Calculated properties

* Lu4AsS3 (No. 139): r2SCAN E_F-referenced center of mass of the occupied As 4p partial DOS -4.02 eV, 3p-projected electron count per S site in the occupied bands 4.6, E_F-referenced center of mass of the occupied S 3p partial DOS -5.97 eV